Simulation summary

A missing oxygen atom in cubic yttrium oxide (Ia-3) (charge -1, spin 1/2, about C1 symmetry, nucleus: Y with 5 O at 2.23 to 2.33 Å, 3.55 Å from the atom with the most spin) was studied in PBEsol on HSE06 geometries (remark: hardly checked against measurements for such a metal; the orbital term is left out, and may be large; the isotropic part lacks core polarization), where its ⁸⁹Y Fermi contact coupling a_iso equals 7.42 MHz and its A_dip(⁸⁹Y) (A∥ = A_iso + 2A_dip) equals 0.90 MHz.